We ran DFT-r2SCAN on tetragonal NbZnAl₂ intermetallic in I-4m2, No. 119 and found that its CIE L* is 72, its CIELAB a* is 0.00, its yellowness (b*) is -2 and its CIELAB chroma is 2.
We ran DFT-r2SCAN on orthorhombic SrYRh₂In₄ intermetallic in Amm2, No. 38 and found that its CIE L* is 75, its CIELAB a* is 5, its yellowness (b*) is -1 and its CIELAB chroma is 5.
We ran DFT-r2SCAN on cubic manganese germanide Mn₃Ge in Pm-3n, No. 223 and found that its CIE L* is 74, its CIELAB a* is -1, its yellowness (b*) is -1 and its CIELAB chroma is 1.
We ran DFT-r2SCAN on orthorhombic strontium gold silicide SrAu₅Si₂ in Immm, No. 71 and found that its CIE L* is 80, its CIELAB a* is 0.00, its yellowness (b*) is 11 and its CIELAB chroma is 11.
We ran DFT-r2SCAN on tetragonal LaZn₃Ga intermetallic in I4mm, No. 107 and found that its CIE L* is 79, its CIELAB a* is -1, its yellowness (b*) is 0.00 and its CIELAB chroma is 1.
We ran DFT-r2SCAN on cubic Sc₃SiN in Pm-3m, No. 221 and found that its CIE L* is 63, its CIELAB a* is 10, its yellowness (b*) is -4 and its CIELAB chroma is 11.
When orthorhombic CaSn intermetallic in Cmcm, No. 63 is calculated with DFT-r2SCAN, the CIE L* is 74, the CIELAB a* is 0.00, the yellowness (b*) is 0.00 and the CIELAB chroma is 1.
We ran DFT-r2SCAN on tetragonal Pt₂La₃B₂N₃ in I4/mmm, No. 139 and found that its CIE L* is 58, its CIELAB a* is 1, its yellowness (b*) is -3 and its CIELAB chroma is 3.
When LaAgZnIn in F-43m is calculated with DFT-r2SCAN, the CIE L* is 82, the CIELAB a* is 2, the yellowness (b*) is 11 and the CIELAB chroma is 11.
When NbMo2Ge6 in C222 is calculated with DFT-r2SCAN, the CIE L* is 80, the CIELAB a* is -1, the yellowness (b*) is 3 and the CIELAB chroma is 3.
We ran DFT-r2SCAN on orthorhombic lanthanum nickel boride La₂NiB₁₀ in Pbam, No. 55 and found that its CIE L* is 69, its CIELAB a* is 1, its yellowness (b*) is 8 and its CIELAB chroma is 8.
When orthorhombic Re₄LaGeSi in Amm2, No. 38 is calculated with DFT-r2SCAN, the CIE L* is 72, the CIELAB a* is 0.00, the yellowness (b*) is -5 and the CIELAB chroma is 5.
When hexagonal ZrPtAl intermetallic in P-62m, No. 189 is calculated with DFT-r2SCAN, the CIE L* is 78, the CIELAB a* is 1, the yellowness (b*) is -2 and the CIELAB chroma is 2.
We ran DFT-r2SCAN on Y3Mg3Ir2Ag in P-62m and found that its CIE L* is 81, its CIELAB a* is -2, its yellowness (b*) is 0.00 and its CIELAB chroma is 2.
We ran DFT-r2SCAN on orthorhombic lanthanum gallium silicide La₂GaSi₃ in Pmm2, No. 25 and found that its CIE L* is 77, its CIELAB a* is 5, its yellowness (b*) is 11 and its CIELAB chroma is 12.
We ran DFT-r2SCAN on tetragonal La₃ScMg₄ intermetallic in P4/mmm, No. 123 and found that its CIE L* is 81, its CIELAB a* is 5, its yellowness (b*) is 2 and its CIELAB chroma is 5.
When monoclinic Mg₃Pd₂Ag₂ intermetallic in C2/m, No. 12 is calculated with DFT-r2SCAN, the CIE L* is 91, the CIELAB a* is -2, the yellowness (b*) is 22 and the CIELAB chroma is 22.
When trigonal NiAcSbH in P3m1, No. 156 is calculated with DFT-r2SCAN, the CIE L* is 62, the CIELAB a* is 0.00, the yellowness (b*) is -6 and the CIELAB chroma is 6.
We ran DFT-r2SCAN on monoclinic Sr₃Ga₂ intermetallic in C2/c, No. 15 and found that its CIE L* is 77, its CIELAB a* is 1, its yellowness (b*) is 8 and its CIELAB chroma is 8.
We ran DFT-r2SCAN on Sc2BC2 in I4/mmm and found that its CIE L* is 68, its CIELAB a* is -5, its yellowness (b*) is 9 and its CIELAB chroma is 10.
We ran DFT-r2SCAN on Mg3Pd12Al in P4/mmm and found that its CIE L* is 82, its CIELAB a* is 1, its yellowness (b*) is -1 and its CIELAB chroma is 1.
We ran DFT-r2SCAN on NbMn4In in F-43m and found that its CIE L* is 82, its CIELAB a* is 1, its yellowness (b*) is 6 and its CIELAB chroma is 6.
We ran r2SCAN+rVV10 on orthorhombic barium lanthanum telluride BaLa₂Te₃ in Immm, No. 71 and found that its CIE L* is 39, its CIELAB a* is 16, its yellowness (b*) is -16 and its CIELAB chroma is 22.
We ran DFT-r2SCAN on tetragonal yttrium copper phosphide YCu₄P₃ in P4/mmm, No. 123 and found that its CIE L* is 74, its CIELAB a* is -2, its yellowness (b*) is 0.00 and its CIELAB chroma is 2.
When monoclinic Sc₄BBr₂Cl₃ in C2/m, No. 12 is calculated with DFT-r2SCAN, the CIE L* is 58, the CIELAB a* is 4, the yellowness (b*) is 18 and the CIELAB chroma is 19.
We ran DFT-r2SCAN on tetragonal SrPdPtGa₂ intermetallic in P4/nmm, No. 129 and found that its CIE L* is 84, its CIELAB a* is -2, its yellowness (b*) is 10 and its CIELAB chroma is 10.
When hexagonal LaNi₂Ga₃ intermetallic in P6/mmm, No. 191 is calculated with DFT-r2SCAN, the CIE L* is 75, the CIELAB a* is 4, the yellowness (b*) is 6 and the CIELAB chroma is 7.
When orthorhombic CaScGa₃ intermetallic in Cmcm, No. 63 is calculated with DFT-r2SCAN, the CIE L* is 74, the CIELAB a* is 1, the yellowness (b*) is 4 and the CIELAB chroma is 4.
We ran DFT-r2SCAN on tetragonal MgHf₂Pd₉ intermetallic in P4/mmm, No. 123 and found that its CIE L* is 81, its CIELAB a* is -1, its yellowness (b*) is -4 and its CIELAB chroma is 4.
When tetragonal Sc₂NiPt intermetallic in P4/mmm, No. 123 is calculated with DFT-r2SCAN, the CIE L* is 70, the CIELAB a* is 6, the yellowness (b*) is 12 and the CIELAB chroma is 13.
When Mg14ZnIn in P4/mmm is calculated with DFT-r2SCAN, the CIE L* is 96, the CIELAB a* is 0.00, the yellowness (b*) is 0.00 and the CIELAB chroma is 0.00.
We ran DFT-r2SCAN on tetragonal BaCa₂LaNi intermetallic in P4/mmm, No. 123 and found that its CIE L* is 80, its CIELAB a* is -1, its yellowness (b*) is 3 and its CIELAB chroma is 3.